Computed values

Ga_Ge (next to 2 Ge and 6 Pt) in ordered PtGe0.375Si0.625 [#6] (1 in 6) was studied in optB88-vdW, where its near-Fermi-level density of states (DOS, window half-width ≈ 0.4 eV) equals 0.257 states/eV per atom. Within PBE+D3(BJ), v_Mo^0 in TaMoS3Se [#156] (24-atom cell) (remark: doubtful) is found to have a near-Fermi-level density of states (DOS, window half-width ≈ 0.4 eV) of 0.705 states/eV per atom. Within DFT-PBEsol, O_C (site 1 of 4) in HfTa4NbC6 [#10] (1 in 12) is found to have a near-Fermi-level density of states (DOS, window half-width ≈ 0.4 eV) of 0.290 states/eV per atom. Within PW91, CrB4 [#71] is found to have a near-Fermi-level density of states (DOS, window half-width ≈ 0.4 eV) of 0.133 states/eV per atom. Within SCAN, Co_Cu (8-fold site) in BaCu3Ga4 [#123] (16.7% Co) is found to have a near-Fermi-level density of states (DOS, window half-width ≈ 0.4 eV) of 0.498 states/eV per atom. Within DFT-PBEsol, a neutral Ti-on-Ag antisite in Sc2AgTiN4 [P-6m2] (32-atom cell) is found to have a near-Fermi-level density of states (DOS, window half-width ≈ 0.4 eV) of 0.166 states/eV per atom. TaWMo [#107] was studied in DFT-PBEsol, where its near-Fermi-level density of states (DOS, window half-width ≈ 0.4 eV) equals 0.425 states/eV per atom. V_Te^0 (site 1 of 2) in mitrofanovite Pt3Te4 [#166] (28-atom cell) was studied in DFT-PBE, where its near-Fermi-level density of states (DOS, window half-width ≈ 0.4 eV) equals 0.391 states/eV per atom. Within DFT (LDA), a neutral O interstitial in Pd [Fm-3m] (27-atom cell) (remark: doubtful) is found to have a near-Fermi-level density of states (DOS, window half-width ≈ 0.4 eV) of 1.484 states/eV per atom. Within r2SCAN+rVV10, VWCN [#160] is found to have a near-Fermi-level density of states (DOS, window half-width ≈ 0.4 eV) of 0.469 states/eV per atom. Within DFT-PBEsol, Va_Mo^0 in V2MoRu [#225] (32-atom cell) is found to have a near-Fermi-level density of states (DOS, window half-width ≈ 0.4 eV) of 0.642 states/eV per atom. Within LAK, TaNbMo2Al12 [#47] is found to have a near-Fermi-level density of states (DOS, window half-width ≈ 0.4 eV) of 0.356 states/eV per atom. C_Se in PdTeSe [#156] (1 in 9) was studied in r2SCAN+rVV10, where its near-Fermi-level density of states (DOS, window half-width ≈ 0.4 eV) equals 0.427 states/eV per atom. B_O in AgO [#131] (under -0.8% of biaxial strain in the (001) plane, 5% B) was studied in DFT-PBEsol, where its near-Fermi-level density of states (DOS, window half-width ≈ 0.4 eV) equals 0.452 states/eV per atom. Within DFT-PBE, Sb_Si in Be2YNbSiGe [#156] (25% Sb) is found to have a near-Fermi-level density of states (DOS, window half-width ≈ 0.4 eV) of 0.286 states/eV per atom. Within r2SCAN+D3(BJ)-ATM, Bi substituting for Ta in TaMoS3Te [P3m1] (1 in 4) is found to have a near-Fermi-level density of states (DOS, window half-width ≈ 0.4 eV) of 0.190 states/eV per atom. S_P in K4PCl [#166] (1 in 4) was studied in DFT-PBEsol, where its near-Fermi-level density of states (DOS, window half-width ≈ 0.4 eV) equals 0.123 states/eV per atom. Within DFT-PBEsol, RbWN2F [P4/mmm] is found to have a near-Fermi-level density of states (DOS, window half-width ≈ 0.4 eV) of 0.330 states/eV per atom, a G_Hill of 107.2 GPa, a VRH Young's modulus of 264.4 GPa, an elastic constant C11 of 495.0 GPa, an elastic constant C12 of 85.27 GPa and an elastic constant C13 of 57.26 GPa. Sc2HfZrCo4In2 [#38] was studied in r2SCAN+rVV10, where its near-Fermi-level density of states (DOS, window half-width ≈ 0.4 eV) equals 0.943 states/eV per atom. V_O^0 (4-fold site) in InMnO3 [#194] (30-atom cell) was studied in DFT-PBE (remark: not the ground state), where its near-Fermi-level density of states (DOS, window half-width ≈ 0.4 eV) equals 0.181 states/eV per atom, its electron spin polarization in an energy window around E_F equals 19.64 %, its total spin magnetic moment of the cell equals 23.14 Bohr magnetons and its max. atomic spin moment m_s equals 3.794 Bohr magnetons. Hf4Zr2C5N [#6] was studied in DFT-PBE, where its near-Fermi-level density of states (DOS, window half-width ≈ 0.4 eV) equals 0.159 states/eV per atom. Within AM05, fluorite-type Al2Cu [#225] is found to have a near-Fermi-level density of states (DOS, window half-width ≈ 0.4 eV) of 0.275 states/eV per atom. RbBa3 [#194] was studied in DFT-PBEsol, where its near-Fermi-level density of states (DOS, window half-width ≈ 0.4 eV) equals 1.596 states/eV per atom and its highest Γ-point phonon frequency of the simulation cell equals 72.86 cm-1. HfWCN [#156] was studied in DFT-PBE, where its near-Fermi-level density of states (DOS, window half-width ≈ 0.4 eV) equals 0.369 states/eV per atom.